Crystal; Space group; Functional; Reflectance dip wavelength [nm]; Reflectivity at the bottom of the spectral dip [%]
Sc4ZrIr5; #123; r2SCAN meta-GGA; 410; 35
Ca2LaAu3; P4/mmm; r2SCAN meta-GGA; 450; 27
CaTa2Ir2; I4/mmm; r2SCAN meta-GGA; 510; 38
ScZrGa4; #71; r2SCAN meta-GGA; 560; 50
Sc2AuSi; #38; r2SCAN meta-GGA; 660; 51
Y3Cu4Si2; #189; r2SCAN meta-GGA; 580; 44
LaPd7Cu5; #44; r2SCAN meta-GGA; 480; 51
D03 Ta3W; Fm-3m; r2SCAN meta-GGA; 570; 44
Sc8CSe3S3; R-3m; r2SCAN meta-GGA; 460; 20
YRh2Ga; R-3m; r2SCAN meta-GGA; 700; 59
Y3NiGa2Al3; #189; r2SCAN meta-GGA; 430; 46
NbCoAuZn; #99; r2SCAN meta-GGA; 450; 47
ScMg4Pd15; #123; r2SCAN meta-GGA; 650; 53
MnCu5; #65; r2SCAN meta-GGA; 520; 51
CaMgGa6; #25; r2SCAN meta-GGA; 580; 67
CaCuSn2; #11; r2SCAN meta-GGA; 470; 49